compound, symmetry, method, result
RuMnCsCl6, #149, DFT-HSE06, theoretical bandgap 2.0 eV
Ag6AsF12, #148, DFT-r2SCAN, Bader volume averaged over Ag sites 20.2 Å^3; Bader volume averaged over As sites 5.1 Å^3; Bader volume averaged over F sites 14.0 Å^3
AlZn4Cu3Ca2, #115, DFT-r2SCAN, stiffness matrix element C11 88.6 GPa; stiffness matrix element C12 43.9 GPa; stiffness matrix element C13 74.0 GPa; stiffness matrix element C33 91.2 GPa; stiffness matrix element C44 30.3 GPa; stiffness matrix element C66 21.7 GPa
TaV2Fe3, P4/mmm, DFT-r2SCAN, real part of the dielectric function at 633 nm 0.05; imaginary dielectric function ε_2(633 nm) 19
Pu3NpRb3S8, #166, r²SCAN+rVV10, m_e* 3.60 m_e
MoTlRb2Cl6, #11, r²SCAN+U+rVV10, formation enthalpy -1.7 eV atom⁻¹
Dy5Mo2O12, C2, r²SCAN+U, K/G 2.43; v_l 5.72 km s⁻¹; transverse elastic wave velocity v_t 2.95 km s⁻¹; mean sound speed 3.30 km s⁻¹; Debye temperature (Θ_D) 417 K; minimum lattice thermal conductivity 1.2 W m⁻¹ K⁻¹
Li2SrHgF8, P-1, DFT-r2SCAN, theoretical E_g^dir (with SOC) 0.62 eV